Simulation summary

LAK + Landauer transport run on P at a (11-23)[1-100] STGB in hcp Ru, substituting for Ru, 1.21 solute atoms per nm² (remark: the same calculation in r2SCAN missed its lab check on pure metals' clean boundaries; may not be converged) finished: RA_doped − RA_clean = 0.029 fΩ m², specific resistance = 0.685 fΩ m², mean electron reflectivity = 54.5 %, Landauer conductance per unit area = 0.7955 ×10¹⁵ S/m²
PBEsol + Landauer transport run on oxygen as an impurity at the asymmetrical 52.2° (3 -4 0)//(2 -11 10) boundary (Σ = 75) in RuAl with the CsCl structure, lowest arrangement found, 4.5 solute atoms per nm² (remark: the same calculation in r2SCAN missed its lab check on pure metals' clean boundaries; the solute changed the boundary's structure; a lower structure may exist; without spin, though a magnetic state lies lower) finished: RA_doped − RA_clean = 0.64 fΩ m², specific resistance = 1.92 fΩ m², mean electron reflection probability for incidence from the (3 -4 0) grain = 72.3 %, mean electron reflection probability for incidence from the (2 -11 10) grain = 72.4 %, Landauer conductance per unit area = 0.3769 ×10¹⁵ S/m²